rock-salt BaS in Fm-3m, holes by HSE06 with spin–orbit coupling → Seebeck coefficient at 600 K (doping 1e+18 per cm³) 754 μV/K, Seebeck coefficient at 600 K (doping 1e+19 per cm³) 556 μV/K, Seebeck coefficient at 600 K (doping 1e+20 per cm³) 363 μV/K, Seebeck coefficient at 600 K (doping 1e+21 per cm³) 193 μV/K
TaCl4 in C2/m, electrons by HSE06 with spin–orbit coupling → highest power factor over relaxation time (300 K) 7.7 ×10¹⁰ W/(m K² s), highest power factor over relaxation time (600 K) 13 ×10¹⁰ W/(m K² s), highest power factor over relaxation time (900 K) 14 ×10¹⁰ W/(m K² s)